With r²SCAN, we obtain for tetragonal Y2Pd3AuSi4 (#115) a density of electronic states at ε_F of 0.36 per eV per atom.
Calculations on tetragonal La2Y2Ag (#139) with r²SCAN yield a density of electronic states at ε_F of 0.91 per eV per atom.